DFT results

[DFT (r2SCAN)] K3NpO4(OH)2·2H2O (P21/c): rms displacement along one axis at 0 K (K) = 0.063 Å, rms displacement along one axis at 0 K (Np) = 0.032 Å, rms displacement along one axis at 0 K (O) = 0.071 Å, rms displacement along one axis at 0 K (H) = 0.132 Å